substrate-free ZrO2 film 8 cation layers thick, cut parallel to the (001) plane of the tetragonal P42/nmc crystal, indexed on a 3.6 × 3.6 × 5.2 Å cell, with 2 × (O replaced by 2 F) on each face per 26 Å² cell by PBEsol on r2SCAN+rVV10 geometries (remark: not checked against measurements) -> energy of the crystal that it was cut from relative to the bulk monoclinic (P21/c) phase 78.7 meV per cation
free-standing HfO2 slab (parent phase: non-polar orthorhombic Pbcn, orientation: (100), cation layers: 2), indexed on a 4.9 × 5.7 × 5.2 Å cell, bare by r2SCAN+rVV10 (remark: not checked against measurements) -> energy of the crystal that it was cut from relative to the bulk monoclinic (P21/c) phase 120.4 meV per cation